First-principles data

We ran r2SCAN on spinel cadmium gallate (space group Fd3̄m, no. 227) (+1% biaxial strain in the (001) plane) and found that its energy relative to the unstrained cell is 1.152 meV/atom and its mean in-plane stress, positive in tension is 1.535 GPa.
We ran SevenNet-l3i5 (machine-learned potential) on MoRe₃S₄Te₄ (space group R3m, no. 160) (+3% biaxial strain in the (0001) plane) and found that its energy relative to the unstrained cell is 8.222 meV/atom and its mean in-plane stress, positive in tension is 1.939 GPa.
When zirconium titanate (space group Cmmm, no. 65) (-1% biaxial strain in the (001) plane) is calculated with PET-MAD-S 1.6 (machine-learned potential), the energy relative to the unstrained cell is 2.717 meV/atom and the mean in-plane stress, positive in tension is -3.791 GPa.
When hafnium titanate (space group C2, no. 5) (+2% biaxial strain in the (001) plane) is calculated with PET-OMat-S (machine-learned potential), the energy relative to the unstrained cell is 7.083 meV/atom and the mean in-plane stress, positive in tension is 4.195 GPa.